Simulation summary

Ba3CeTe7 (space group Imm2, orthorhombic) by r2SCAN+rVV10 → net moment 0.00 μB per atom
LiAgCu2O4 (space group C2/m) by r2SCAN+U → net moment 0.00 μB per atom
BiFeO4 (space group I41md, tetragonal) by r2SCAN+U → net moment 0.00 μB per atom
Nd2Cd6S9 (space group P-31m, trigonal) by r2SCAN (remark: 4f moments left out) → net moment 0.00 μB per atom
W2Ga4Ge (space group P4/mbm, tetragonal) by r2SCAN+rVV10 → net moment 0.00 μB per atom
AuBTe2 (space group I-42d) by HSE06+D3 → net moment 0.00 μB per atom
VNiPt2 (space group I4/mmm, tetragonal) by r2SCAN → net moment 0.00 μB per atom
half-Heusler HfCoSb by r2SCAN → net moment 0.00 μB per atom
Cu4Mn13Al11Te32 (space group P-4, tetragonal) by r2SCAN+rVV10 (remark: the magnetic order is undecided) → net moment 0.23 μB per atom
LiBa2InTe3 (space group P63mc) by r2SCAN+rVV10 → net moment 0.00 μB per atom
Nd2MnN2 (space group I4/mmm, tetragonal) by SCAN (remark: 4f moments left out) → net moment 0.00 μB per atom
Ac3S4 (space group Pnma, orthorhombic) by r2SCAN+rVV10 → net moment 0.00 μB per atom
orthorhombic BiVO4 by r2SCAN+U → net moment 0.00 μB per atom
Ni2FeF6 (space group Pbcn) by r2SCAN+U → net moment 0.00 μB per atom
ZnFeO2 (space group P-4m2, tetragonal) by PBE0 → net moment 0.00 μB per atom
YAgSe2 (space group P3m1) by r2SCAN → net moment 0.00 μB per atom